{"formula": "hexagonal CaAgP (10-10) surface", "sg": "P-62m, #189", "case": "t_film = 18.3 Å", "xc": "DFT (PBE)", "surface formation energy [J/m^2]": 0.95}
{"formula": "alpha-CsCl", "sg": "Pm-3m", "case": "(110) surface, 8.4 Å film", "xc": "DFT-LDA", "surface formation energy [J/m^2]": 0.24}
{"formula": "orthorhombic GeSiO4 (010) surface", "sg": "Cmmm, #65", "case": "t_film = 6.1 Å", "xc": "PET-MAD-S 1.6 (machine-learned potential)", "surface formation energy [J/m^2]": 0.98}
{"formula": "orthorhombic TlInBi2 (100) surface", "sg": "Pmma, #51", "case": "t_film = 4.8 Å", "xc": "revPBE", "remark": "doubtful: it includes the strain energy of another functional's geometry", "surface formation energy [J/m^2]": 0.10}
{"formula": "perovskite barium zirconium sulfide (100) surface", "case": "t_film = 10.6 Å", "xc": "PET-OMat-S (machine-learned potential)", "surface formation energy [J/m^2]": 0.47}
{"formula": "rhombohedral CdHgSSe (11-20) surface", "sg": "R3m, #160", "case": "t_film = 8.4 Å", "xc": "DFT-LDA", "surface formation energy [J/m^2]": 0.36}
{"formula": "rhombohedral ScInN2 (10-10) surface", "sg": "R-3m, #166", "case": "t_film = 4.7 Å", "xc": "DFT (PBEsol)", "surface formation energy [J/m^2]": 2.50}
{"formula": "rhombohedral Ag2In (11-20) surface", "sg": "R3m, #160", "case": "t_film = 9.1 Å", "xc": "DFT-LDA", "surface formation energy [J/m^2]": 0.82}
{"formula": "double perovskite BYNO (110) surface", "case": "t_film = 9.0 Å", "xc": "DFT (PBE)", "surface formation energy [J/m^2]": 1.20}
{"formula": "wurtzite magnesium telluride (10-10) surface", "case": "t_film = 16.0 Å", "xc": "DFT (PBE)", "surface formation energy [J/m^2]": 0.29}
{"formula": "B27 titanium monosilicide (100) surface", "case": "t_film = 12.9 Å", "xc": "DFT-LDA", "remark": "doubtful: it includes the strain energy of another functional's geometry", "surface formation energy [J/m^2]": 2.81}
{"formula": "orthorhombic SnSiO4 (010) surface", "sg": "Cmmm, #65", "case": "t_film = 6.5 Å", "xc": "r2SCAN meta-GGA", "surface formation energy [J/m^2]": 1.22}
{"formula": "hexagonal cesium cadmium bromide (10-10) surface", "sg": "P6_3/mmc, #194", "case": "t_film = 13.2 Å", "xc": "DFT-LDA", "remark": "doubtful: it includes the strain energy of another functional's geometry", "surface formation energy [J/m^2]": 0.12}
{"formula": "rhombohedral SrMgSeTe (11-20) surface", "sg": "R3m, #160", "case": "t_film = 4.3 Å", "xc": "DFT (PBE)", "surface formation energy [J/m^2]": 0.34}
{"formula": "orthorhombic Ru3Pt (100) surface", "sg": "Imm2, #44", "case": "t_film = 8.1 Å", "xc": "MACE-MPA-0 (machine-learned potential)", "surface formation energy [J/m^2]": 2.78}
{"formula": "monoclinic AgCuS2 (010) surface", "sg": "P2_1/c, #14", "case": "t_film = 7.2 Å", "xc": "DFT (PBEsol)", "remark": "doubtful: it includes the strain energy of another functional's geometry", "surface formation energy [J/m^2]": 0.67}
{"formula": "hexagonal TiNb2MoN4 (11-20) surface", "sg": "P-6m2, #187", "case": "t_film = 4.4 Å", "xc": "PET-MAD-S 1.6 (machine-learned potential)", "surface formation energy [J/m^2]": 2.77}
{"formula": "trigonal Hf2Zr2CN3 (11-20) surface", "sg": "P-3m1, #164", "case": "t_film = 6.3 Å", "xc": "DFT (PBEsol)", "surface formation energy [J/m^2]": 3.00}
{"formula": "orthorhombic TiFeB2 (100) surface", "sg": "Pmn2_1, #31", "case": "t_film = 7.5 Å", "xc": "PET-OMat-S (machine-learned potential)", "remark": "not the ground state", "surface formation energy [J/m^2]": 2.99}
{"formula": "tetragonal HfWTe8 (110) surface", "sg": "P422, #89", "case": "t_film = 9.3 Å", "xc": "PET-OMat-S (machine-learned potential)", "surface formation energy [J/m^2]": 0.06}
{"formula": "MoReNi4", "sg": "C2/m", "case": "(100) surface, 15.3 Å film", "xc": "DFT (PBE)", "surface formation energy [J/m^2]": 2.50}
{"formula": "face-centered cubic ruthenium (111) surface", "case": "t_film = 19.6 Å", "xc": "optB88-vdW", "remark": "doubtful: it includes the strain energy of another functional's geometry", "surface formation energy [J/m^2]": 2.68}
{"formula": "rhombohedral InGaNAs (11-20) surface", "sg": "R3m, #160", "case": "t_film = 7.2 Å", "xc": "DFT-LDA", "remark": "doubtful: it includes the strain energy of another functional's geometry", "surface formation energy [J/m^2]": 0.09}
{"formula": "orthorhombic HfSnO4 (100) surface", "sg": "Cmmm, #65", "case": "t_film = 10.2 Å", "xc": "DFT (PBEsol)", "surface formation energy [J/m^2]": 1.14}